{"compound": "TaNiGe", "space_group": "Pnma", "method": "DFT (r2SCAN)", "root-mean-square Fermi speed ⟨v_F²⟩^(1/2) [10⁵ m/s]": 3.22, "intraband plasma frequency for a-axis polarisation [eV]": 3.38, "ωp,b [eV]": 2.60, "plasma frequency ωp along c [eV]": 2.63}
{"compound": "BaPdAl4", "space_group": "Pmma", "method": "DFT (r2SCAN)", "root-mean-square Fermi speed ⟨v_F²⟩^(1/2) [10⁵ m/s]": 5.95, "intraband plasma frequency for a-axis polarisation [eV]": 2.92, "ωp,b [eV]": 3.37, "plasma frequency ωp along c [eV]": 3.69}
{"compound": "LaIr3Ge2", "space_group": "P6/mmm", "method": "DFT (r2SCAN)", "root-mean-square Fermi speed ⟨v_F²⟩^(1/2) [10⁵ m/s]": 7.97, "intraband plasma frequency for a-axis polarisation [eV]": 2.92, "ωp,b [eV]": 2.92, "plasma frequency ωp along c [eV]": 7.47}
{"compound": "Ta5Mo3", "space_group": "Im-3m", "method": "DFT (r2SCAN)", "root-mean-square Fermi speed ⟨v_F²⟩^(1/2) [10⁵ m/s]": 5.92, "intraband plasma frequency for a-axis polarisation [eV]": 7.32, "ωp,b [eV]": 7.32, "plasma frequency ωp along c [eV]": 7.32}
{"compound": "MnCo5Al6", "space_group": "Cmmm", "method": "DFT (r2SCAN)", "root-mean-square Fermi speed ⟨v_F²⟩^(1/2) [10⁵ m/s]": 4.31, "intraband plasma frequency for a-axis polarisation [eV]": 3.54, "ωp,b [eV]": 2.77, "plasma frequency ωp along c [eV]": 2.72}
{"compound": "MoIr3", "space_group": "Pm-3m", "method": "DFT (r2SCAN)", "root-mean-square Fermi speed ⟨v_F²⟩^(1/2) [10⁵ m/s]": 6.09, "intraband plasma frequency for a-axis polarisation [eV]": 6.54, "ωp,b [eV]": 6.54, "plasma frequency ωp along c [eV]": 6.54}
{"compound": "TiRh8", "space_group": "I4/mmm", "method": "DFT (r2SCAN)", "root-mean-square Fermi speed ⟨v_F²⟩^(1/2) [10⁵ m/s]": 3.36, "intraband plasma frequency for a-axis polarisation [eV]": 4.32, "ωp,b [eV]": 4.32, "plasma frequency ωp along c [eV]": 5.37}
{"compound": "Co6Ga5Ge", "space_group": "Cmmm", "method": "DFT (r2SCAN)", "root-mean-square Fermi speed ⟨v_F²⟩^(1/2) [10⁵ m/s]": 5.66}
{"compound": "Ni6GaSi", "space_group": "P4/mmm", "method": "DFT (r2SCAN)", "root-mean-square Fermi speed ⟨v_F²⟩^(1/2) [10⁵ m/s]": 2.05, "intraband plasma frequency for a-axis polarisation [eV]": 2.69, "ωp,b [eV]": 2.69, "plasma frequency ωp along c [eV]": 2.55}
{"compound": "Lu2Ir3Al", "space_group": "P63/mmc", "method": "DFT (r2SCAN)", "root-mean-square Fermi speed ⟨v_F²⟩^(1/2) [10⁵ m/s]": 3.62, "intraband plasma frequency for a-axis polarisation [eV]": 2.68, "ωp,b [eV]": 2.68, "plasma frequency ωp along c [eV]": 3.24}
{"compound": "HfCuSi", "space_group": "I4/mmm", "method": "DFT (r2SCAN)", "root-mean-square Fermi speed ⟨v_F²⟩^(1/2) [10⁵ m/s]": 6.31, "intraband plasma frequency for a-axis polarisation [eV]": 4.52, "ωp,b [eV]": 4.52, "plasma frequency ωp along c [eV]": 4.18}
{"compound": "ScWSi", "space_group": "Pnma", "method": "DFT (r2SCAN)", "root-mean-square Fermi speed ⟨v_F²⟩^(1/2) [10⁵ m/s]": 3.92, "intraband plasma frequency for a-axis polarisation [eV]": 2.47, "ωp,b [eV]": 3.64, "plasma frequency ωp along c [eV]": 3.15}